{"formula": "BaNi4Ga2", "sg": "P42/mnm", "xc": "r2SCAN meta-GGA", "electron occupation of the 5p subshell per barium atom": 5.9, "occupied Ba 5p band center relative to the Fermi level [eV]": -13.35, "electron occupation of the 3d subshell per nickel atom": 8.9, "occupied Ni 3d band center relative to the Fermi level [eV]": -1.83, "electron occupation of the 4s subshell per gallium atom": 1.5, "occupied Ga 4s band center relative to the Fermi level [eV]": -6.56}
{"formula": "CaN6Zr4", "sg": "Cmcm, orthorhombic", "xc": "r2SCAN meta-GGA", "electron occupation of the 4d subshell per zirconium atom": 2.1, "zirconium 4d band centre (filled states only, valence band top at zero) [eV]": -2.76, "electron occupation of the 2p subshell per nitrogen atom": 4.2, "nitrogen 2p band centre (filled states only, valence band top at zero) [eV]": -2.13}
{"formula": "Ga2KO6V", "sg": "C2/c, monoclinic", "xc": "r2SCAN meta-GGA", "electron occupation of the 3p subshell per potassium atom": 6.0, "potassium 3p band centre (filled states only, valence band top at zero) [eV]": -11.23, "electron occupation of the 4s subshell per gallium atom": 0.5, "gallium 4s band centre (filled states only, valence band top at zero) [eV]": -5.56, "electron occupation of the 4p subshell per gallium atom": 0.7, "gallium 4p band centre (filled states only, valence band top at zero) [eV]": -3.34}
{"formula": "γ-indium sesquiselenide", "xc": "r2SCAN+rVV10", "electron occupation of the 5s subshell per indium atom": 1.0, "indium 5s band centre (filled states only, valence band top at zero) [eV]": -5.58, "electron occupation of the 5p subshell per indium atom": 1.6, "electron occupation of the 4p subshell per selenium atom": 4.5, "selenium 4p band centre (filled states only, valence band top at zero) [eV]": -2.00}
{"formula": "Hf2Nb2Au", "sg": "I4/mmm", "xc": "r2SCAN meta-GGA", "electron occupation of the 5d subshell per hafnium atom": 3.0, "occupied Hf 5d band center relative to the Fermi level [eV]": -2.03, "electron occupation of the 4d subshell per niobium atom": 4.4, "occupied Nb 4d band center relative to the Fermi level [eV]": -1.62, "electron occupation of the 5d subshell per gold atom": 9.5, "occupied Au 5d band center relative to the Fermi level [eV]": -5.57}
{"formula": "As3CsO8", "sg": "C2/c, monoclinic", "xc": "r2SCAN meta-GGA", "electron occupation of the 5p subshell per cesium atom": 6.0, "cesium 5p band centre (filled states only, valence band top at zero) [eV]": -5.70, "electron occupation of the 4s subshell per arsenic atom": 0.6, "arsenic 4s band centre (filled states only, valence band top at zero) [eV]": -9.56, "electron occupation of the 4p subshell per arsenic atom": 1.2, "arsenic 4p band centre (filled states only, valence band top at zero) [eV]": -5.42}
{"formula": "AuBi2", "sg": "P-3m1", "xc": "r2SCAN+rVV10", "electron occupation of the 5d subshell per gold atom": 9.6, "occupied Au 5d band center relative to the Fermi level [eV]": -5.04, "electron occupation of the 6s subshell per bismuth atom": 1.9, "occupied Bi 6s band center relative to the Fermi level [eV]": -10.92, "electron occupation of the 6p subshell per bismuth atom": 3.2, "occupied Bi 6p band center relative to the Fermi level [eV]": -2.86}
{"formula": "Au5SrZn2", "sg": "Immm, orthorhombic", "xc": "r2SCAN meta-GGA", "electron occupation of the 5d subshell per gold atom": 9.8, "occupied Au 5d band center relative to the Fermi level [eV]": -4.47, "electron occupation of the 3d subshell per zinc atom": 10, "occupied Zn 3d band center relative to the Fermi level [eV]": -7.58}